Computed values

Crystal & Case & Method & Remark & Transition level above valence band of amorphous HfO2 (+4/+3) [eV] \\
\hline
O-deficient site (V_O) with added S close to the a-HfO2/a-SiO2 interface & 1.2 Å into the a-HfO2 from interface 1 & HISS & one site in one model; a metastable level in HSE06; the defect moves or rebonds away from this site; includes a wider rearrangement of the stack; the same calculation in HSE06 missed its lab check & 3.73 \\